formula  system  functional  remark  log₁₀ of the Arrhenius prefactor for desorption of the gaseous reaction product, in s⁻¹, at 250 °C
amorphous SiO2 with 4.1 OH per 100 Å² of surface  reaction O-H* + Ru(EtCp)2 → O-Ru(EtCp)* + EtCpH (Ru(EtCp)2 = bis(ethylcyclopentadienyl)ruthenium) at a full inhibitor layer of tris(dimethylamino)(methyl)silane (bound by SiMe(NMe2)3 + H* → SiC5H15N2* + C2H7N; 1.4 per nm²), 1.45 nm² cell, gas at 10 Pa  transition-state theory on r²SCAN+rVV10  not checked against measurements; one patch of a glass that a learned potential made; the slab has a lower form; with estimated vibrations  20.5